[G₀W₀@r2SCAN] LiHf2S4 (Fd-3m, no. 227): band narrowing at E_F from r2SCAN to G0W0 = 2 %, G0W0 occupied bandwidth (r2SCAN starting point) = 0.82 eV, G0W0 quasiparticle weight at the Fermi level (r2SCAN starting point) = 0.64
[r²SCAN] Ni3H4 (Pm-3m, no. 221): ΔE_f = -0.02 eV/atom
[r2SCAN+rVV10] Ga3Ir4As3Se6 (R-3, no. 148): average volume per atom = 19.8 Å³ per atom
[r2SCAN with the gap of HSE06, with independent particles] hafnium titanate (P2/c, no. 13): imaginary part of the film's refractive index at 365 nm = 0.00, Re(ñ) of the film at 365 nm = 2.38